[HSE06] ordered CuTe0.5S1.5(110) surface (Cc, #9), S-terminated, with Te and CuS beneath, from the bulk band edges: conduction band minimum below the vacuum level = 4.13 eV
[r²SCAN] chiolite (Na5Al3F14), (101) surface, F-terminated, with F and F beneath, from the bulk band edges: conduction band minimum below the vacuum level = 1.59 eV
[r²SCAN] Na2Ta4O11 (R-3c), (11-20) surface, ending in 2 O (out of TaO2) over half a plane of O, 2 Ta, 2 O, Ta (out of TaO2) and 2 O, from the bulk band edges: conduction band minimum below the vacuum level = 3.67 eV
[HSE06] Sr2VO(PO4)2(10-1) surface (Cc, #9), terminated by 2 O, with 2 O and Sr2VOP2 beneath, from the bulk band edges: conduction band minimum below the vacuum level = 3.88 eV